r²SCAN gives In32RhS31 in P1 a mean atomic volume of 24.6 Å³ per atom.
r²SCAN gives CaAlB3O7 in Cmme a mass density of 3.45 g cm⁻³, an energy above the lowest-energy combination of other phases of -5 meV atom⁻¹ and an E_coh per atom of 6.63 eV/atom. As measured, CaAlB3O7 (Cmme) has a density of 3.44 g/cm³ (johachidolite).
RPBE gives the (001) surface of Mn2Co3Ga in Immm (remark: on (001), next to Co, Ga and Mn) a RPBE dissociative adsorption energy of N2 (adjacent fragments) of -0.33 eV.
r²SCAN predicts that the SrPbO3 (012) surface in P-1 has an IP of 4.52 eV.
r²SCAN predicts that Mn6FeZnN2 in P4/mmm has a G of 85 GPa and a Young's modulus of 207 GPa.
r²SCAN gives the ScHf2N3 (10-12) surface in P-3m1 a hydrogen adsorption energy calculated with the r²SCAN functional of -0.654 eV.
r2SCAN+U predicts that Fe9Ti7O24 in P1 has a G of 56 GPa and a Young's modulus of 154 GPa.
r2SCAN+U+rVV10 predicts that SrNi4O8 in R-3m has a K_0 of 105 GPa.
r²SCAN gives Ag7AsS6 in P213 a splitting between the lowest and next conduction bands at the conduction band minimum of 0.62 eV, a smallest separation ΔE_min to the next band for near-edge hole states of 0.00 eV, a lowest hole effective mass in any crystal direction of 4.31 mₑ, a hole effective mass in the heaviest direction of 4.31 mₑ, a depth of the highest opposite-spin valence state below the valence band maximum of 0.00 eV and an energy separation to the next band at the valence band maximum of 0.00 eV.
HSEsol gives Pb7MnGa16Te16Se16 in C2 a mass density of 6.12 g cm⁻³ and an energy above the lowest-energy combination of other phases of 43 meV atom⁻¹.
r²SCAN gives Rh3B in Cmcm a ΔE_f of -0.21 eV/atom.
an estimate of Ce³⁺'s light (r2SCAN+U ΔSCF and a learned potential's force constants, scaled to measurement) gives BaZnGeS4 in I222 an est. Ce(III) 5d-to-4f transition energy in emission of 3.02 eV.